First-principles data

According to DFT (r2SCAN), V interstitial in a-Ta36Si14N50 (relaxed from the largest voids, site-averaged) (remark: a learned potential made the glass) has a QTAIM charge of V at the equilibrium position of 1.25 e, a Bader volume of V at its equilibrium site of 10.3 Å³, a μ(V) at the equilibrium site of 1.40 Bohr magnetons and a separation of the vanadium atom from its closest neighbor in the relaxed state of 2.02 Å.
According to DFT (r2SCAN), V substituting for Al at the (110) antiphase boundary in cubic Al1 Ir1 [Pm-3m, #221] (R = 1/2[1-11], after in-plane sliding away from the ideal structure) has a vanadium Bader net charge at the nearest site to the fault plane of 1.35 e, a distance between vanadium and its closest atom, for V on the site nearest the fault plane of 2.482 Å, a net atomic charge of V from Bader analysis, far from the fault of 1.22 e, a dNN(V) far from the fault of 2.621 Å and a relaxation volume at a bulk-like site far from the fault plane of 1.8 Å³.
According to DFT (r2SCAN), vanadium replacing gold at the intrinsic stacking fault on the (111) plane in cubic Au [Fm-3m, #225] (remark: an electronic state is unsure) has a vanadium Bader net charge at the nearest site to the fault plane of 1.27 e, a distance between vanadium and its closest atom, for V on the site nearest the fault plane of 2.876 Å, a net atomic charge of V from Bader analysis, far from the fault of 1.26 e, a dNN(V) far from the fault of 2.877 Å and a relaxation volume at a bulk-like site far from the fault plane of -1.8 Å³.
According to r2SCAN+rVV10, single V atom on free-standing monolayer 1H-WS2 with a single W vacancy (as adsorbed) has a q_Bader(V) of 1.32 e, a Hirshfeld atomic spin moment, V of 2.28 Bohr magnetons, a M_tot of 1 Bohr magnetons and a minimum V–S distance of 2.22 Å.